Relaxed structures from a DFT study of these cases:
- a Ga vacancy with added 2 H near the interface of pseudomorphic Al0.25Ga0.75N on GaN(0001)
- a Ga vacancy near the interface of pseudomorphic Al0.25Ga0.75N on GaN(0001)

They can include metastable forms and reference structures, such as a clean host or a free molecule. Learned potentials proposed many of the starting structures, and made any amorphous part.

A periodic cell (Al20Ga139H2N160, charge +1, net moment 2 μB), relaxed in r2SCAN:
321
Lattice="12.7344 0 0 0 11.0283 0 0 0 25.7721" pbc="T T T"
N 3.182 1.84 0.671
N 6.366 1.842 0.717
N 9.549 1.84 0.671
N 12.733 1.842 0.716
N 1.589 4.596 0.717
N 4.776 4.596 0.717
N 7.956 4.597 0.716
N 11.142 4.596 0.717
N 3.182 7.356 0.717
N 6.366 7.354 0.671
N 9.549 7.356 0.716
N 12.733 7.354 0.672
N 1.592 10.11 0.716
N 4.772 10.11 0.717
N 7.959 10.111 0.717
N 11.139 10.111 0.717
Ga 1.595 0.924 1.343
Ga 4.768 0.924 1.344
Ga 7.963 0.924 1.344
Ga 11.136 0.924 1.344
Ga 3.182 3.672 1.344
Ga 9.549 3.672 1.344
Ga 1.585 6.438 1.344
Ga 4.779 6.438 1.344
Ga 7.952 6.438 1.345
Ga 11.146 6.439 1.344
Ga 6.365 9.186 1.344
Ga 12.733 9.187 1.344
Ga 6.366 3.678 1.356
Ga 12.733 3.678 1.355
Ga 3.182 9.193 1.356
Ga 9.549 9.192 1.356
N 1.592 0.922 3.297
N 4.772 0.922 3.297
N 7.959 0.922 3.298
N 11.139 0.922 3.297
N 3.182 3.676 3.297
N 6.366 3.678 3.305
N 9.549 3.676 3.297
N 12.732 3.678 3.304
N 1.588 6.436 3.297
N 4.776 6.436 3.297
N 7.955 6.436 3.298
N 11.142 6.436 3.297
N 3.182 9.192 3.305
N 6.365 9.19 3.297
N 9.549 9.192 3.305
N 12.732 9.19 3.297
Ga 3.182 1.84 3.937
Ga 6.365 1.839 3.934
Ga 9.549 1.84 3.938
Ga 12.733 1.839 3.934
Ga 1.591 4.598 3.934
Ga 4.773 4.598 3.934
Ga 7.958 4.598 3.935
Ga 11.14 4.598 3.934
Ga 3.182 7.353 3.934
Ga 6.366 7.354 3.938
Ga 9.549 7.353 3.935
Ga 12.733 7.354 3.937
Ga 1.589 10.112 3.934
Ga 4.775 10.112 3.934
Ga 7.957 10.111 3.935
Ga 11.142 10.112 3.934
N 3.182 1.84 5.89
N 6.365 1.84 5.889
N 9.549 1.84 5.891
N 12.733 1.839 5.888
N 1.59 4.597 5.888
N 4.774 4.597 5.89
N 7.958 4.598 5.89
N 11.14 4.597 5.89
N 3.182 7.354 5.889
N 6.366 7.354 5.892
N 9.549 7.354 5.89
N 12.733 7.354 5.891
N 1.59 10.111 5.889
N 4.774 10.111 5.889
N 7.957 10.111 5.89
N 11.141 10.111 5.889
Ga 1.59 0.921 6.523
Ga 4.774 0.921 6.523
Ga 7.957 0.92 6.523
Ga 11.142 0.921 6.523
Ga 3.181 3.678 6.522
Ga 6.365 3.678 6.523
Ga 9.549 3.678 6.523
Ga 12.733 3.678 6.522
Ga 1.59 6.435 6.522
Ga 4.773 6.435 6.523
Ga 7.958 6.435 6.524
Ga 11.14 6.435 6.523
Ga 3.182 9.192 6.522
Ga 6.365 9.192 6.524
Ga 9.549 9.192 6.524
Ga 12.733 9.193 6.523
N 1.59 0.921 8.479
N 4.773 0.92 8.479
N 7.957 0.92 8.479
N 11.141 0.92 8.479
N 3.181 3.678 8.478
N 6.365 3.677 8.482
N 9.549 3.678 8.48
N 12.733 3.677 8.48
N 1.59 6.434 8.478
N 4.774 6.435 8.48
N 7.957 6.435 8.482
N 11.14 6.436 8.48
N 3.181 9.192 8.481
N 6.365 9.192 8.482
N 9.549 9.192 8.483
N 12.733 9.193 8.479
Ga 3.181 1.84 9.109
Ga 6.365 1.837 9.11
Ga 9.549 1.838 9.108
Ga 12.733 1.838 9.111
Ga 1.591 4.597 9.111
Ga 4.771 4.597 9.108
Ga 7.958 4.597 9.111
Ga 11.141 4.597 9.109
Ga -0.001 7.355 9.108
Ga 3.181 7.353 9.11
Ga 6.365 7.354 9.11
Ga 9.55 7.353 9.112
Ga 1.589 10.112 9.111
Ga 4.773 10.112 9.111
Ga 7.956 10.112 9.112
Ga 11.143 10.112 9.111
N 3.181 1.839 11.065
N 6.365 1.835 11.07
N 9.549 1.838 11.065
N 12.733 1.837 11.07
N 1.593 4.598 11.07
N 4.769 4.597 11.068
N 7.96 4.597 11.074
N 11.142 4.598 11.068
N 0 7.355 11.065
N 3.18 7.352 11.069
N 6.365 7.353 11.072
N 9.55 7.351 11.077
N 1.588 10.113 11.07
N 4.775 10.112 11.071
N 7.955 10.113 11.072
N 11.144 10.113 11.071
Ga 1.591 0.921 11.704
Ga 4.77 0.921 11.703
Ga 7.959 0.923 11.704
Ga 11.141 0.922 11.703
Ga 0 3.677 11.692
Ga 3.18 3.675 11.703
Ga 6.36 3.675 11.683
Ga 9.555 3.673 11.694
Ga 1.588 6.435 11.701
Ga 4.769 6.433 11.697
Ga 7.956 6.435 11.697
Ga 11.148 6.434 11.698
Ga 0 9.191 11.703
Ga 3.18 9.192 11.692
Ga 6.364 9.194 11.7
Ga 9.55 9.196 11.69
N -0.001 3.678 13.644
N 6.358 3.676 13.635
N 3.18 9.192 13.644
N 9.549 9.194 13.645
N 1.62 0.939 13.668
N 4.74 0.938 13.668
N 7.987 0.939 13.671
N 11.11 0.939 13.668
N 3.18 3.641 13.668
N 9.556 3.641 13.658
N 1.559 6.451 13.665
N 4.799 6.45 13.663
N 7.927 6.454 13.685
N 11.176 6.452 13.665
N 6.364 9.158 13.668
N 12.733 9.157 13.668
Ga 7.958 4.593 14.236
Al 6.354 7.355 14.233
Ga 9.559 7.355 14.249
Ga 0 1.84 14.279
Al 3.179 1.839 14.267
Ga 6.362 1.838 14.276
Al 9.55 1.84 14.264
Ga 1.59 4.597 14.279
Ga 4.769 4.595 14.276
Ga 11.146 4.596 14.274
Al 0.004 7.356 14.264
Ga 3.176 7.355 14.275
Ga 1.59 10.113 14.28
Ga 4.769 10.113 14.277
Ga 7.957 10.112 14.278
Ga 11.145 10.114 14.277
N 6.278 7.386 16.145
N 3.179 1.839 16.165
N 9.554 1.832 16.165
N 0.001 1.877 16.24
N 6.356 1.86 16.239
N 7.926 4.34 16.166
N 1.559 4.582 16.239
N 4.794 4.579 16.241
N 11.182 4.581 16.239
N 0.012 7.36 16.161
N 3.173 7.393 16.237
N 9.647 7.433 16.22
N 1.622 10.096 16.24
N 4.74 10.089 16.239
N 7.988 10.092 16.243
N 11.117 10.098 16.239
H 7.068 6.862 16.517
H 8.859 6.892 16.571
Ga 1.595 0.923 16.847
Ga 4.751 0.916 16.847
Ga 7.962 0.929 16.849
Ga 11.15 0.924 16.849
Al 0.009 3.674 16.843
Ga 3.168 3.665 16.848
Ga 1.586 6.438 16.846
Ga 0.006 9.189 16.848
Al 3.176 9.193 16.843
Al 6.307 3.645 16.865
Ga 9.599 3.654 16.866
Ga 4.726 6.421 16.859
Ga 11.205 6.425 16.857
Ga 6.362 9.218 16.86
Al 9.558 9.234 16.855
N 6.355 3.675 18.741
N 12.733 3.679 18.734
N 3.179 9.192 18.734
N 9.551 9.199 18.737
N 1.623 0.941 18.803
N 4.737 0.941 18.803
N 7.99 0.941 18.804
N 11.111 0.941 18.803
N 3.18 3.641 18.804
N 9.558 3.636 18.808
N 1.557 6.453 18.802
N 4.796 6.454 18.804
N 11.184 6.453 18.804
N -0.001 9.154 18.804
N 6.361 9.162 18.804
N 7.927 6.456 19.032
Ga 0.002 1.849 19.416
Al 3.178 1.841 19.414
Ga 6.361 1.836 19.42
Al 9.553 1.831 19.416
Ga 7.952 4.547 19.416
Ga 1.584 4.594 19.416
Ga 4.77 4.594 19.425
Ga 11.155 4.593 19.424
Al 0.008 7.358 19.417
Ga 3.169 7.366 19.419
Al 6.313 7.383 19.429
Ga 9.595 7.385 19.425
Ga 1.595 10.112 19.415
Ga 4.756 10.115 19.418
Ga 7.962 10.111 19.422
Ga 11.145 10.115 19.419
N 3.182 1.841 21.299
N 9.55 1.839 21.299
N 0 7.355 21.301
N 6.359 7.358 21.309
N -0.001 1.879 21.369
N 6.364 1.877 21.369
N 1.557 4.579 21.369
N 4.804 4.579 21.373
N 7.925 4.572 21.372
N 11.175 4.579 21.373
N 3.181 7.393 21.371
N 9.556 7.395 21.378
N 1.623 10.093 21.369
N 4.74 10.093 21.369
N 7.99 10.094 21.371
N 11.109 10.094 21.37
Ga 1.596 0.925 21.98
Ga 4.763 0.926 21.982
Ga 7.964 0.928 21.983
Ga 11.137 0.926 21.982
Al 0.001 3.677 21.982
Ga 3.178 3.668 21.982
Al 6.359 3.674 21.983
Ga 9.555 3.667 21.984
Ga 1.583 6.438 21.983
Ga 4.771 6.435 21.988
Ga 7.951 6.439 21.98
Ga 11.156 6.437 21.987
Ga 0 9.186 21.982
Al 3.18 9.193 21.982
Ga 6.365 9.195 21.987
Al 9.551 9.2 21.985
N 1.625 0.942 23.931
N 4.739 0.941 23.932
N 7.992 0.942 23.932
N 11.106 0.942 23.932
N 3.182 3.638 23.933
N 9.549 3.638 23.933
N 6.365 3.678 23.869
N 12.733 3.679 23.87
N 1.555 6.456 23.933
N 4.808 6.456 23.934
N 7.923 6.455 23.929
N 11.176 6.456 23.935
N 3.182 9.193 23.869
N 6.365 9.153 23.934
N 9.549 9.193 23.87
N 12.733 9.152 23.932
Ga -0.001 1.845 24.54
Al 3.181 1.84 24.548
Ga 6.365 1.844 24.541
Al 9.55 1.839 24.549
Ga 1.586 4.595 24.541
Ga 4.777 4.594 24.542
Ga 7.953 4.595 24.541
Ga 11.146 4.594 24.542
Al 0 7.356 24.55
Ga 3.18 7.36 24.542
Al 6.366 7.354 24.549
Ga 9.549 7.359 24.541
Ga 1.594 10.11 24.54
Ga 4.768 10.11 24.542
Ga 7.962 10.11 24.542
Ga 11.138 10.11 24.541

A periodic cell (Al20Ga139H2N160, charge +1, net moment 2 μB), relaxed in r2SCAN:
321
Lattice="12.7344 0 0 0 11.0283 0 0 0 25.7721" pbc="T T T"
N 0 1.84 0.718
N 3.184 1.838 0.672
N 6.367 1.84 0.719
N 9.551 1.838 0.674
N 1.59 4.595 0.718
N 4.777 4.595 0.718
N 7.957 4.595 0.719
N 11.144 4.595 0.719
N 0 7.353 0.673
N 3.184 7.354 0.717
N 6.367 7.353 0.673
N 9.551 7.354 0.719
N 1.594 10.109 0.717
N 4.774 10.108 0.717
N 7.96 10.109 0.719
N 11.141 10.109 0.718
Ga 1.597 0.922 1.344
Ga 4.769 0.922 1.345
Ga 7.964 0.923 1.346
Ga 11.137 0.923 1.345
Ga 3.183 3.67 1.345
Ga 9.551 3.67 1.346
Ga 1.587 6.437 1.345
Ga 4.78 6.437 1.345
Ga 7.954 6.437 1.346
Ga 11.148 6.437 1.346
Ga 0 9.185 1.345
Ga 6.367 9.185 1.345
Ga 0 3.676 1.357
Ga 6.366 3.677 1.357
Ga 3.183 9.191 1.356
Ga 9.551 9.191 1.357
N 1.592 0.921 3.297
N 4.772 0.921 3.298
N 7.959 0.921 3.299
N 11.139 0.921 3.299
N 3.183 3.675 3.298
N 6.366 3.677 3.306
N 9.549 3.675 3.299
N 12.733 3.677 3.306
N 1.589 6.435 3.298
N 4.776 6.435 3.299
N 7.956 6.435 3.299
N 11.143 6.435 3.299
N -0.001 9.189 3.298
N 3.182 9.191 3.305
N 6.366 9.189 3.299
N 9.549 9.191 3.306
Ga -0.001 1.838 3.934
Ga 3.182 1.839 3.937
Ga 6.366 1.838 3.934
Ga 9.55 1.839 3.938
Ga 1.591 4.597 3.934
Ga 4.773 4.597 3.935
Ga 7.959 4.597 3.935
Ga 11.141 4.597 3.935
Ga -0.001 7.354 3.938
Ga 3.182 7.353 3.934
Ga 6.366 7.353 3.938
Ga 9.55 7.352 3.935
Ga 1.59 10.111 3.934
Ga 4.775 10.111 3.934
Ga 7.957 10.111 3.935
Ga 11.142 10.111 3.934
N 3.181 1.84 5.891
N 6.365 1.84 5.89
N 9.549 1.84 5.892
N 12.732 1.839 5.889
N 1.59 4.597 5.889
N 4.773 4.597 5.891
N 7.957 4.597 5.891
N 11.14 4.597 5.891
N 3.181 7.354 5.89
N 6.365 7.354 5.893
N 9.549 7.354 5.891
N 12.732 7.354 5.892
N 1.589 10.111 5.889
N 4.774 10.111 5.89
N 7.956 10.111 5.891
N 11.141 10.111 5.89
Ga 1.589 0.92 6.523
Ga 4.773 0.921 6.522
Ga 7.956 0.921 6.521
Ga 11.141 0.921 6.522
Ga 3.18 3.678 6.522
Ga 6.365 3.678 6.522
Ga 9.549 3.678 6.523
Ga 12.733 3.677 6.522
Ga 1.59 6.434 6.522
Ga 4.772 6.435 6.523
Ga 7.957 6.435 6.523
Ga 11.14 6.435 6.523
Ga 3.18 9.192 6.522
Ga 6.364 9.193 6.523
Ga 9.549 9.192 6.522
Ga 12.732 9.193 6.522
N 1.588 0.921 8.48
N 4.771 0.922 8.479
N 7.955 0.922 8.478
N 11.14 0.921 8.479
N 3.179 3.678 8.478
N 6.364 3.678 8.482
N 9.547 3.678 8.48
N 12.732 3.678 8.481
N 1.588 6.435 8.479
N 4.771 6.436 8.481
N 7.956 6.436 8.482
N 11.139 6.436 8.48
N 3.179 9.193 8.481
N 6.363 9.193 8.481
N 9.548 9.193 8.483
N 12.731 9.193 8.479
Ga 3.179 1.84 9.109
Ga 6.363 1.838 9.109
Ga 9.548 1.839 9.107
Ga 12.732 1.839 9.111
Ga 1.59 4.598 9.111
Ga 4.769 4.597 9.107
Ga 7.957 4.597 9.109
Ga 11.14 4.597 9.107
Ga 3.178 7.354 9.109
Ga 6.363 7.355 9.108
Ga 9.548 7.354 9.109
Ga 12.732 7.355 9.107
Ga 1.587 10.113 9.112
Ga 4.771 10.113 9.109
Ga 7.955 10.114 9.107
Ga 11.142 10.113 9.11
N 3.178 1.841 11.066
N 6.362 1.836 11.07
N 9.547 1.839 11.065
N 12.731 1.838 11.072
N 1.59 4.599 11.071
N 4.766 4.597 11.066
N 7.957 4.598 11.074
N 11.139 4.598 11.067
N 3.176 7.354 11.068
N 6.362 7.356 11.071
N 9.547 7.353 11.074
N 12.731 7.356 11.065
N 1.585 10.113 11.072
N 4.77 10.115 11.068
N 7.953 10.117 11.067
N 11.143 10.114 11.07
Ga 1.589 0.922 11.704
Ga 4.767 0.923 11.702
Ga 7.956 0.925 11.703
Ga 11.139 0.923 11.703
Ga 3.177 3.676 11.703
Ga 6.358 3.676 11.682
Ga 9.552 3.675 11.694
Ga 12.732 3.677 11.692
Ga 1.585 6.436 11.702
Ga 4.764 6.434 11.692
Ga 7.954 6.437 11.69
Ga 11.145 6.434 11.694
Ga 3.178 9.193 11.692
Ga 6.361 9.2 11.692
Ga 9.547 9.199 11.683
Ga 12.731 9.191 11.704
N 6.357 3.678 13.635
N 12.731 3.678 13.645
N 3.178 9.193 13.644
N 9.544 9.2 13.636
N 1.618 0.939 13.669
N 4.738 0.941 13.667
N 7.985 0.943 13.67
N 11.107 0.941 13.669
N 3.178 3.643 13.669
N 9.552 3.644 13.66
N 11.171 6.449 13.66
N 1.554 6.453 13.668
N 4.792 6.45 13.656
N 7.919 6.457 13.68
N 6.361 9.168 13.656
N 12.728 9.157 13.67
Ga 7.955 4.597 14.238
Al 6.342 7.367 14.212
Ga 9.547 7.356 14.238
Al 3.177 1.841 14.268
Ga 6.359 1.841 14.276
Al 9.548 1.842 14.265
Ga 12.732 1.84 14.28
Ga 1.588 4.598 14.28
Ga 4.768 4.597 14.275
Ga 11.142 4.596 14.276
Ga 3.173 7.356 14.276
Al 12.729 7.356 14.265
Ga 1.587 10.112 14.281
Ga 4.766 10.116 14.275
Ga 7.954 10.116 14.275
Ga 11.139 10.115 14.276
N 6.287 7.399 16.118
N 3.179 1.839 16.166
N 9.552 1.833 16.167
N 0.003 1.877 16.241
N 6.355 1.861 16.239
N 7.926 4.343 16.169
N 1.56 4.58 16.241
N 4.798 4.579 16.24
N 11.181 4.575 16.242
N 0.007 7.356 16.166
N 3.182 7.389 16.238
N 9.754 7.507 16.169
N 1.622 10.092 16.241
N 4.74 10.089 16.238
N 7.985 10.099 16.241
N 11.12 10.106 16.24
H 7.135 6.91 16.398
Ga 1.596 0.921 16.849
Ga 4.751 0.915 16.85
Al 0.011 3.673 16.846
Ga 3.171 3.665 16.849
Al 3.178 9.19 16.843
Ga 7.959 0.933 16.852
Ga 11.15 0.933 16.854
Al 6.309 3.643 16.868
Ga 9.595 3.654 16.872
Ga 1.592 6.434 16.851
Ga 4.749 6.421 16.857
Ga 11.188 6.409 16.871
Ga 0.004 9.188 16.851
Ga 6.363 9.22 16.858
Al 9.553 9.257 16.869
H 8.03 6.393 17.87
N 0.001 3.677 18.736
N 6.362 3.676 18.745
N 3.184 9.189 18.734
N 9.549 9.196 18.745
N 1.625 0.938 18.804
N 4.741 0.936 18.804
N 7.992 0.94 18.806
N 11.112 0.939 18.806
N 3.184 3.638 18.805
N 9.559 3.635 18.813
N 11.183 6.448 18.813
N 1.563 6.451 18.804
N 4.811 6.451 18.802
N 0 9.151 18.805
N 6.369 9.152 18.802
N 7.945 6.442 18.885
Ga 0.005 1.846 19.42
Al 3.182 1.838 19.416
Ga 6.363 1.835 19.424
Al 9.555 1.83 19.421
Ga 7.956 4.547 19.441
Ga 1.588 4.591 19.419
Ga 4.774 4.591 19.427
Ga 11.158 4.587 19.433
Al 0.011 7.354 19.419
Ga 3.181 7.362 19.419
Al 6.345 7.366 19.423
Ga 9.592 7.379 19.441
Ga 1.599 10.107 19.416
Ga 4.763 10.107 19.419
Ga 7.962 10.11 19.428
Ga 11.147 10.112 19.424
N 3.185 1.838 21.3
N 9.552 1.837 21.303
N 6.373 7.349 21.298
N 0.003 7.352 21.302
N 0.002 1.876 21.371
N 6.368 1.875 21.372
N 1.56 4.576 21.371
N 4.809 4.577 21.374
N 7.928 4.572 21.379
N 11.177 4.576 21.378
N 3.188 7.389 21.369
N 9.556 7.391 21.378
N 1.627 10.09 21.369
N 4.745 10.088 21.369
N 7.992 10.09 21.374
N 11.111 10.09 21.372
Ga 1.6 0.922 21.982
Ga 4.768 0.922 21.983
Ga 7.966 0.924 21.987
Ga 11.139 0.923 21.985
Al 0.004 3.675 21.986
Ga 3.183 3.667 21.984
Al 6.365 3.673 21.988
Ga 9.555 3.664 21.991
Ga 1.588 6.436 21.983
Ga 4.783 6.436 21.985
Ga 7.956 6.436 21.991
Ga 11.157 6.436 21.991
Ga 0.003 9.183 21.984
Al 3.184 9.19 21.982
Ga 6.368 9.183 21.986
Al 9.553 9.194 21.989
N 1.627 0.939 23.932
N 4.741 0.938 23.933
N 7.994 0.939 23.935
N 11.108 0.939 23.934
N 3.184 3.636 23.934
N 9.552 3.635 23.938
N 0.001 3.676 23.872
N 6.367 3.676 23.873
N 1.559 6.453 23.933
N 4.812 6.454 23.933
N 7.926 6.453 23.936
N 11.179 6.453 23.937
N 6.368 9.149 23.934
N 0.001 9.15 23.933
N 3.184 9.19 23.869
N 9.551 9.191 23.873
Ga 0.002 1.842 24.542
Al 3.184 1.838 24.549
Ga 6.367 1.842 24.544
Ga 1.589 4.593 24.543
Ga 4.779 4.593 24.543
Ga 7.955 4.591 24.545
Ga 11.149 4.592 24.545
Ga 3.185 7.357 24.542
Ga 9.553 7.358 24.545
Ga 1.597 10.107 24.541
Ga 4.771 10.107 24.542
Ga 7.963 10.107 24.544
Ga 11.14 10.107 24.543
Al 9.552 1.837 24.552
Al 0.002 7.353 24.551
Al 6.368 7.352 24.552

A periodic cell (Al20Ga139H2N160, charge +1, net moment 2 μB), relaxed in r2SCAN:
321
Lattice="12.7344 0 0 0 11.0283 0 0 0 25.7721" pbc="T T T"
N 3.182 1.839 0.671
N 6.366 1.841 0.718
N 9.549 1.84 0.673
N 12.733 1.841 0.717
N 1.589 4.595 0.717
N 4.776 4.595 0.717
N 7.956 4.596 0.718
N 11.142 4.595 0.718
N 3.183 7.355 0.717
N 6.367 7.353 0.672
N 9.549 7.355 0.718
N 12.733 7.353 0.672
N 1.592 10.109 0.716
N 4.773 10.109 0.717
N 7.959 10.109 0.718
N 11.139 10.109 0.717
Ga 1.596 0.923 1.338
Ga 4.769 0.923 1.339
Ga 7.963 0.923 1.34
Ga 11.136 0.923 1.339
Ga 3.182 3.671 1.339
Ga 9.549 3.672 1.341
Ga 1.585 6.437 1.339
Ga 4.779 6.437 1.34
Ga 7.952 6.437 1.342
Ga 11.146 6.437 1.341
Ga 6.366 9.185 1.34
Ga 12.733 9.185 1.339
Ga 6.366 3.677 1.352
Ga 12.733 3.677 1.351
Ga 3.182 9.191 1.351
Ga 9.549 9.191 1.352
N 1.592 0.921 3.294
N 4.772 0.921 3.295
N 7.959 0.92 3.297
N 11.139 0.921 3.296
N 3.183 3.675 3.295
N 6.366 3.678 3.305
N 9.549 3.675 3.298
N 12.733 3.677 3.303
N 1.589 6.435 3.295
N 4.777 6.435 3.298
N 7.956 6.435 3.3
N 11.142 6.435 3.298
N 3.182 9.191 3.303
N 6.366 9.188 3.298
N 9.549 9.19 3.305
N 12.733 9.189 3.295
Ga -0.001 1.838 3.927
Ga 3.182 1.839 3.931
Ga 6.365 1.838 3.928
Ga 9.55 1.839 3.931
Ga 1.591 4.596 3.927
Ga 4.773 4.596 3.929
Ga 7.959 4.597 3.931
Ga 11.141 4.596 3.929
Ga -0.001 7.353 3.931
Ga 3.182 7.352 3.928
Ga 6.366 7.353 3.934
Ga 9.549 7.352 3.931
Ga 1.59 10.111 3.927
Ga 4.774 10.111 3.928
Ga 7.957 10.11 3.929
Ga 11.143 10.111 3.928
N 0 1.838 5.884
N 3.182 1.838 5.886
N 6.365 1.838 5.886
N 9.55 1.839 5.888
N 1.591 4.596 5.884
N 4.774 4.596 5.888
N 7.958 4.597 5.894
N 11.142 4.596 5.888
N -0.001 7.353 5.888
N 3.183 7.353 5.886
N 6.367 7.352 5.895
N 9.549 7.352 5.894
N 1.591 10.111 5.884
N 4.774 10.11 5.886
N 7.957 10.11 5.888
N 11.142 10.11 5.886
Ga 1.59 0.919 6.517
Ga 4.772 0.92 6.515
Ga 7.957 0.921 6.514
Ga 11.144 0.92 6.515
Ga 0.001 3.675 6.515
Ga 3.18 3.676 6.515
Ga 6.364 3.675 6.515
Ga 9.552 3.675 6.515
Ga 1.591 6.433 6.515
Ga 4.771 6.433 6.515
Ga 7.958 6.434 6.521
Ga 11.144 6.433 6.515
Ga 0.001 9.192 6.516
Ga 3.181 9.192 6.515
Ga 6.364 9.194 6.516
Ga 9.551 9.194 6.515
N 1.591 0.919 8.474
N 4.772 0.92 8.473
N 7.957 0.92 8.471
N 11.144 0.92 8.473
N 0.001 3.675 8.474
N 3.181 3.676 8.472
N 6.365 3.674 8.48
N 9.551 3.674 8.478
N 1.591 6.432 8.472
N 4.771 6.434 8.478
N 7.958 6.434 8.499
N 11.144 6.434 8.478
N 0.001 9.192 8.473
N 3.18 9.191 8.475
N 6.364 9.193 8.479
N 9.552 9.193 8.481
Ga 0.002 1.837 9.107
Ga 3.18 1.839 9.105
Ga 6.364 1.831 9.104
Ga 9.552 1.831 9.101
Ga 1.592 4.596 9.107
Ga 4.767 4.593 9.102
Ga 7.959 4.58 9.09
Ga 11.147 4.593 9.101
Ga 0.006 7.356 9.102
Ga 3.176 7.355 9.104
Ga 6.352 7.361 9.09
Ga 9.564 7.359 9.09
Ga 1.59 10.112 9.109
Ga 4.768 10.114 9.105
Ga 7.957 10.115 9.102
Ga 11.15 10.114 9.104
N 0.001 1.836 11.066
N 3.181 1.839 11.06
N 6.365 1.831 11.062
N 9.551 1.833 11.057
N 1.594 4.598 11.065
N 4.767 4.595 11.058
N 7.961 4.589 11.088
N 11.146 4.594 11.058
N 0.003 7.356 11.056
N 3.18 7.354 11.061
N 6.36 7.356 11.085
N 9.556 7.354 11.088
N 1.589 10.111 11.068
N 4.771 10.112 11.062
N 7.955 10.117 11.059
N 11.149 10.112 11.062
Ga 7.956 6.435 11.515
Ga 1.593 0.919 11.706
Ga 4.766 0.92 11.703
Ga 7.959 0.925 11.706
Ga 11.146 0.921 11.702
Ga 0.007 3.673 11.693
Ga 3.177 3.671 11.706
Ga 6.343 3.663 11.683
Ga 9.574 3.661 11.692
Ga 1.591 6.434 11.703
Ga 4.752 6.423 11.697
Ga 11.168 6.423 11.693
Ga 0.002 9.19 11.706
Ga 3.18 9.191 11.697
Ga 6.363 9.216 11.698
Ga 9.552 9.217 11.684
N 9.576 3.623 13.644
N 0.003 3.676 13.641
N 6.344 3.661 13.622
N 4.779 6.442 13.645
N 11.201 6.439 13.644
N 3.181 9.188 13.645
N 6.359 9.185 13.645
N 9.553 9.219 13.623
N 1.621 0.936 13.666
N 4.734 0.939 13.662
N 7.988 0.942 13.668
N 11.119 0.939 13.662
N 3.181 3.64 13.666
N 1.561 6.447 13.662
N 12.733 9.153 13.668
N 7.932 6.449 13.963
Ga 0.005 1.84 14.286
Al 3.177 1.84 14.274
Ga 6.353 1.824 14.288
Al 9.56 1.824 14.273
Ga 7.962 4.469 14.26
Ga 1.592 4.594 14.287
Ga 4.767 4.594 14.29
Ga 11.153 4.59 14.287
Al 0.016 7.352 14.273
Ga 3.167 7.353 14.293
Al 6.253 7.419 14.266
Ga 9.662 7.413 14.261
Ga 1.591 10.111 14.289
Ga 4.76 10.123 14.294
Ga 7.955 10.116 14.291
Ga 11.154 10.124 14.288
H 7.876 6.481 15.009
N 6.227 7.434 16.115
N 3.177 1.84 16.167
N 9.557 1.832 16.167
N 0.004 1.877 16.241
N 6.351 1.862 16.242
N 7.927 4.342 16.174
N 1.559 4.577 16.241
N 4.795 4.575 16.242
N 11.182 4.573 16.241
N 0.01 7.351 16.167
N 3.172 7.383 16.245
N 9.756 7.507 16.174
N 1.622 10.09 16.243
N 4.737 10.1 16.245
N 7.987 10.103 16.242
N 11.12 10.11 16.242
Al 3.184 9.186 16.848
Ga 1.598 0.92 16.854
Ga 4.753 0.918 16.859
Ga 7.958 0.933 16.854
Ga 11.149 0.933 16.86
Al 0.009 3.673 16.851
Ga 3.175 3.668 16.855
Al 6.323 3.658 16.867
Ga 9.583 3.663 16.873
Ga 1.591 6.429 16.86
Ga 4.79 6.431 16.863
Ga 11.172 6.414 16.873
Ga 0.001 9.183 16.854
Ga 6.374 9.181 16.862
Al 9.547 9.239 16.867
H 7.934 6.449 17.844
N 6.357 3.676 18.746
N 12.733 3.677 18.739
N 3.181 9.19 18.738
N 9.547 9.201 18.746
N 1.623 0.938 18.807
N 4.737 0.94 18.81
N 7.99 0.944 18.808
N 11.111 0.941 18.81
N 3.18 3.639 18.808
N 9.556 3.638 18.814
N 11.179 6.448 18.814
N 1.557 6.45 18.81
N 4.803 6.45 18.813
N 6.365 9.16 18.813
N 12.732 9.152 18.807
N 7.927 6.452 18.868
Ga 0.002 1.846 19.421
Al 3.179 1.84 19.418
Ga 6.362 1.841 19.423
Al 9.551 1.835 19.421
Ga 1.584 4.591 19.422
Ga 4.772 4.594 19.427
Ga 7.95 4.566 19.421
Ga 11.153 4.59 19.431
Al 0.004 7.354 19.42
Ga 3.179 7.36 19.419
Al 6.341 7.369 19.421
Ga 9.572 7.375 19.421
Ga 1.597 10.107 19.417
Ga 4.763 10.109 19.419
Ga 7.959 10.113 19.426
Ga 11.141 10.111 19.423
N 3.181 1.839 21.303
N 9.549 1.839 21.304
N 6.366 7.353 21.302
N 12.733 7.354 21.304
N 6.365 1.877 21.374
N 12.733 1.878 21.374
N 1.557 4.577 21.374
N 4.805 4.577 21.377
N 7.924 4.577 21.369
N 11.174 4.577 21.379
N 3.182 7.391 21.373
N 9.55 7.392 21.369
N 1.623 10.091 21.371
N 4.74 10.091 21.373
N 7.99 10.093 21.377
N 11.109 10.092 21.374
Ga 1.597 0.923 21.98
Ga 4.766 0.924 21.981
Ga 7.964 0.925 21.984
Ga 11.135 0.924 21.982
Al -0.001 3.676 21.984
Ga 3.181 3.668 21.983
Al 6.364 3.677 21.983
Ga 9.549 3.669 21.983
Ga 1.584 6.438 21.982
Ga 4.779 6.438 21.983
Ga 7.951 6.438 21.983
Ga 11.149 6.439 21.983
Ga -0.001 9.184 21.981
Al 3.181 9.191 21.98
Ga 6.364 9.185 21.982
Al 9.549 9.193 21.982
N 1.625 0.94 23.934
N 4.739 0.94 23.934
N 7.992 0.941 23.936
N 11.106 0.94 23.935
N 3.182 3.637 23.935
N 9.549 3.637 23.935
N 6.366 3.678 23.872
N 12.733 3.677 23.873
N 1.555 6.454 23.934
N 4.809 6.455 23.935
N 7.923 6.454 23.933
N 11.175 6.455 23.935
N 3.182 9.191 23.87
N 6.365 9.151 23.935
N 9.549 9.191 23.871
N 12.733 9.151 23.934
Ga -0.001 1.843 24.538
Al 3.182 1.839 24.546
Ga 6.365 1.844 24.539
Al 9.549 1.839 24.548
Ga 1.587 4.594 24.539
Ga 4.778 4.594 24.538
Ga 7.953 4.594 24.54
Ga 11.145 4.594 24.539
Ga 3.182 7.358 24.538
Al 6.366 7.353 24.547
Ga 9.549 7.358 24.539
Al 12.733 7.353 24.547
Ga 1.594 10.108 24.537
Ga 4.77 10.108 24.538
Ga 7.961 10.108 24.538
Ga 11.137 10.108 24.538
